DFT results

crystal & space group & case & method & surface energy γ̄ (mean of top and bottom surfaces) [J m⁻²] & energy of filled surface states above the top of the valence band [eV] & E_CBM − E_SS (lowest unoccupied surface state) [eV] & average isotropic surface stress (positive = tensile) [N/m] \\
\hline
(001)-oriented NaFeF3 surface & Cmcm & outermost layer NaF, subsurface F and, on the other side, outermost layer F, subsurface Fe & r²SCAN+U & 0.56 & 0.24 & 0.26 & -0.2 \\